Simulation summary

cubic ordered In0.25Ga0.75As [#221]
functional: GFN1-xTB (tight binding)
remark: doubtful: the cell and its end members may not have kept one structure
energy of mixing from InAs and GaAs in the Fm-3m structure: -150.2 meV/atom